First-principles data

| crystal | symmetry | case | observed | functional | result |
|---|---|---|---|---|---|
| monoclinic CsInSe₂ | C2/c, No. 15 | - | - | PBEsol | V/N 36.6 Å3/atom |
| SrCaAuSb | F-43m | on the lattice of SrCaAuBi | - | PBE0 | calculated smallest valence-to-conduction band gap at the same k-point 1.196 eV |
| triclinic Zn₄HfSn₃O₁₂ | P-1, No. 2 | - | - | r²SCAN | E_f -1.98 eV per atom |
| tetragonal AgInTe₂ | I-42d, No. 122 | at 1.5 GPa | AgInTe2 (I-42d) at ambient pressure: band gap = 1.0 eV | HSE06 | calculated band gap 1.06 eV |